Simulation summary

CsVI3 in P63/mmc by r2SCAN+U+rVV10 => current spin polarization along the optimal direction 0.0 %, maximum altermagnetic spin splitting 0.00 eV, mean altermagnetic spin-splitting energy ⟨ΔE⟩ 0.000 eV, stabilization energy of the best altermagnetic state over the best non-altermagnetic state -1.1 meV per magnetic atom
tetragonal iron oxide (FeO) in P-4m2 by r2SCAN+U => current spin polarization along the optimal direction 0.0 %, maximum altermagnetic spin splitting 0.00 eV, mean altermagnetic spin-splitting energy ⟨ΔE⟩ 0.000 eV, stabilization energy of the best altermagnetic state over the best non-altermagnetic state -8.2 meV per magnetic atom
monoclinic CuF₂ by DFT (r2SCAN) => current spin polarization along the optimal direction 0.0 %, maximum altermagnetic spin splitting 0.00 eV, mean altermagnetic spin-splitting energy ⟨ΔE⟩ 0.000 eV, stabilization energy of the best altermagnetic state over the best non-altermagnetic state -5.3 meV per magnetic atom
cubic V₂SiO₄ in Fd-3m by r2SCAN+U => current spin polarization along the optimal direction 0.0 %, maximum altermagnetic spin splitting 0.00 eV, mean altermagnetic spin-splitting energy ⟨ΔE⟩ 0.000 eV, stabilization energy of the best altermagnetic state over the best non-altermagnetic state -7.7 meV per magnetic atom
cubic beryllium chromium selenide (BeCr₂Se₄) in Fd-3m by DFT (r2SCAN) => current spin polarization along the optimal direction 0.0 %, maximum altermagnetic spin splitting 0.00 eV, mean altermagnetic spin-splitting energy ⟨ΔE⟩ 0.000 eV, stabilization energy of the best altermagnetic state over the best non-altermagnetic state -17.1 meV per magnetic atom
kieserite-type FeSO₄·H₂O by r2SCAN+U => current spin polarization along the optimal direction 0.0 %, maximum altermagnetic spin splitting 0.00 eV, mean altermagnetic spin-splitting energy ⟨ΔE⟩ 0.000 eV, stabilization energy of the best altermagnetic state over the best non-altermagnetic state -3.1 meV per magnetic atom
orthorhombic Ti₂Br₃F₃ in Amm2 by r2SCAN+rVV10 => current spin polarization along the optimal direction 0.0 %, maximum altermagnetic spin splitting 0.00 eV, mean altermagnetic spin-splitting energy ⟨ΔE⟩ 0.000 eV, stabilization energy of the best altermagnetic state over the best non-altermagnetic state -14.3 meV per magnetic atom
orthorhombic lithium manganese chloride (Li₂MnCl₄) in Imma by r2SCAN+U => current spin polarization along the optimal direction 0.0 %, maximum altermagnetic spin splitting 0.00 eV, mean altermagnetic spin-splitting energy ⟨ΔE⟩ 0.000 eV, stabilization energy of the best altermagnetic state over the best non-altermagnetic state -1.5 meV per magnetic atom
monoclinic molybdenum oxide (Mo₃O₅) in C2/c by r2SCAN+U => current spin polarization along the optimal direction 0.0 %, maximum altermagnetic spin splitting 0.00 eV, mean altermagnetic spin-splitting energy ⟨ΔE⟩ 0.000 eV, stabilization energy of the best altermagnetic state over the best non-altermagnetic state -42.6 meV per magnetic atom
orthorhombic iron vanadium fluoride (FeVF₆) in Imma by r2SCAN+U => current spin polarization along the optimal direction 0.0 %, maximum altermagnetic spin splitting 0.00 eV, mean altermagnetic spin-splitting energy ⟨ΔE⟩ 0.000 eV, stabilization energy of the best altermagnetic state over the best non-altermagnetic state -1.7 meV per magnetic atom
Co2(TeO3)Cl2 in P21/m by r2SCAN+U+rVV10 => current spin polarization along the optimal direction 0.0 %, maximum altermagnetic spin splitting 0.00 eV, mean altermagnetic spin-splitting energy ⟨ΔE⟩ 0.000 eV, stabilization energy of the best altermagnetic state over the best non-altermagnetic state -11.5 meV per magnetic atom
tetragonal VK₂Br₄F₂ in I4/mmm by r2SCAN+U+rVV10 => current spin polarization along the optimal direction 0.0 %, maximum altermagnetic spin splitting 0.00 eV, mean altermagnetic spin-splitting energy ⟨ΔE⟩ 0.000 eV
orthorhombic lanthanum chromium selenide (LaCrSe₃) in Pnma by DFT (r2SCAN) => current spin polarization along the optimal direction 0.0 %, maximum altermagnetic spin splitting 0.00 eV, mean altermagnetic spin-splitting energy ⟨ΔE⟩ 0.000 eV, stabilization energy of the best altermagnetic state over the best non-altermagnetic state -8.2 meV per magnetic atom
triclinic cesium manganese oxide (Cs₃MnO₃) in P-1 by DFT (r2SCAN) => current spin polarization along the optimal direction 0.0 %, maximum altermagnetic spin splitting 0.00 eV, mean altermagnetic spin-splitting energy ⟨ΔE⟩ 0.000 eV
monoclinic calcium chromium osmium oxide (Ca₂CrOsO₆) in P2₁/c by DFT (r2SCAN) => current spin polarization along the optimal direction 0.0 %, maximum altermagnetic spin splitting 0.00 eV, mean altermagnetic spin-splitting energy ⟨ΔE⟩ 0.000 eV, stabilization energy of the best altermagnetic state over the best non-altermagnetic state -34.9 meV per magnetic atom
monoclinic NiMnO₅As in C2/c by r2SCAN+U => current spin polarization along the optimal direction 0.0 %, maximum altermagnetic spin splitting 0.00 eV, mean altermagnetic spin-splitting energy ⟨ΔE⟩ 0.000 eV, stabilization energy of the best altermagnetic state over the best non-altermagnetic state -8.6 meV per magnetic atom
rhombohedral manganese molybdenum oxide (MnMo₂O₄) in R-3m by r2SCAN+U => current spin polarization along the optimal direction 0.0 %, maximum altermagnetic spin splitting 0.00 eV, mean altermagnetic spin-splitting energy ⟨ΔE⟩ 0.000 eV
CsNb2I7 in Fdd2 by r2SCAN+rVV10 => current spin polarization along the optimal direction 0.0 %, maximum altermagnetic spin splitting 0.00 eV, mean altermagnetic spin-splitting energy ⟨ΔE⟩ 0.000 eV, stabilization energy of the best altermagnetic state over the best non-altermagnetic state -6.8 meV per magnetic atom
V2F5 in C2/c by r2SCAN+U+rVV10 => current spin polarization along the optimal direction 0.0 %, maximum altermagnetic spin splitting 0.00 eV, mean altermagnetic spin-splitting energy ⟨ΔE⟩ 0.000 eV, stabilization energy of the best altermagnetic state over the best non-altermagnetic state -66.5 meV per magnetic atom
perovskite CuRbF₃ in I4/mcm by DFT (r2SCAN) => current spin polarization along the optimal direction 0.0 %, maximum altermagnetic spin splitting 0.00 eV, mean altermagnetic spin-splitting energy ⟨ΔE⟩ 0.000 eV, stabilization energy of the best altermagnetic state over the best non-altermagnetic state -18.9 meV per magnetic atom
brownmillerite-type Co₂Ca₂O₅ in Pnma by r2SCAN+U => current spin polarization along the optimal direction 0.0 %, maximum altermagnetic spin splitting 0.00 eV, mean altermagnetic spin-splitting energy ⟨ΔE⟩ 0.000 eV
Tl2FePd3S6 in P-3m1 by DFT (r2SCAN) => current spin polarization along the optimal direction 0.0 %, maximum altermagnetic spin splitting 0.00 eV, mean altermagnetic spin-splitting energy ⟨ΔE⟩ 0.000 eV
tetragonal thallium copper palladium oxide (Tl₂Cu₂PdO₄) in I4/mmm by r2SCAN+rVV10 => current spin polarization along the optimal direction 0.0 %, maximum altermagnetic spin splitting 0.00 eV, mean altermagnetic spin-splitting energy ⟨ΔE⟩ 0.000 eV, stabilization energy of the best altermagnetic state over the best non-altermagnetic state -0.7 meV per magnetic atom
tetragonal MnTl₂GeTe₄ in I-42m by r2SCAN+rVV10 => current spin polarization along the optimal direction 0.0 %, maximum altermagnetic spin splitting 0.00 eV, mean altermagnetic spin-splitting energy ⟨ΔE⟩ 0.000 eV
AlRuO4 in P-421m by DFT (r2SCAN) => current spin polarization along the optimal direction 0.0 %, maximum altermagnetic spin splitting 0.00 eV, mean altermagnetic spin-splitting energy ⟨ΔE⟩ 0.000 eV, stabilization energy of the best altermagnetic state over the best non-altermagnetic state -2.3 meV per magnetic atom
orthorhombic VFeOF₆ in Ima2 by r2SCAN+U => current spin polarization along the optimal direction 0.0 %, maximum altermagnetic spin splitting 0.00 eV, mean altermagnetic spin-splitting energy ⟨ΔE⟩ 0.000 eV, stabilization energy of the best altermagnetic state over the best non-altermagnetic state -0.7 meV per magnetic atom
Fe2O(AsO4) in P21/c by r2SCAN+U => current spin polarization along the optimal direction 0.0 %, maximum altermagnetic spin splitting 0.00 eV, mean altermagnetic spin-splitting energy ⟨ΔE⟩ 0.000 eV, stabilization energy of the best altermagnetic state over the best non-altermagnetic state -4.8 meV per magnetic atom
TlCuF3 in I4/mcm by r2SCAN+rVV10 => current spin polarization along the optimal direction 0.0 %, maximum altermagnetic spin splitting 0.00 eV, mean altermagnetic spin-splitting energy ⟨ΔE⟩ 0.000 eV, stabilization energy of the best altermagnetic state over the best non-altermagnetic state -22.1 meV per magnetic atom
orthorhombic potassium chromium oxide (K₂CrO₃) in Cmc2₁ by DFT (r2SCAN) => current spin polarization along the optimal direction 0.0 %, maximum altermagnetic spin splitting 0.00 eV, mean altermagnetic spin-splitting energy ⟨ΔE⟩ 0.000 eV, stabilization energy of the best altermagnetic state over the best non-altermagnetic state -36.5 meV per magnetic atom
triclinic rubidium copper iron fluoride (RbCuFeF₆) in P1 by DFT (r2SCAN) => current spin polarization along the optimal direction 0.0 %, maximum altermagnetic spin splitting 0.00 eV, mean altermagnetic spin-splitting energy ⟨ΔE⟩ 0.000 eV
tetragonal FeMnI₂F₂ in I4₁22 by r2SCAN+U => current spin polarization along the optimal direction 0.0 %, maximum altermagnetic spin splitting 0.00 eV, mean altermagnetic spin-splitting energy ⟨ΔE⟩ 0.000 eV, stabilization energy of the best altermagnetic state over the best non-altermagnetic state -1.5 meV per magnetic atom
tetragonal thallium iron chloride (Tl₃FeCl₅) in I4/mcm by r2SCAN+U => current spin polarization along the optimal direction 0.0 %, maximum altermagnetic spin splitting 0.00 eV, mean altermagnetic spin-splitting energy ⟨ΔE⟩ 0.000 eV